When rhombohedral In2GaAlS6 in R3 is calculated with MACE-MPA-0 (machine-learned potential), the volume is 20 Å³/atom.
When monoclinic ReMn2Cu3Al6 in C2/m (uniaxially strained by +4.5% along [001]) is calculated with PET-OMat-S (machine-learned potential), the volume is 14 Å³/atom.
When trigonal ScAlN2 in P3m1 (uniaxially strained by +1.5% along [0001]) is calculated with PBEsol, the volume is 12 Å³/atom.
We ran vdW-DF-cx on monoclinic CdMnS2 in Cm and found that its volume is 23 Å³/atom.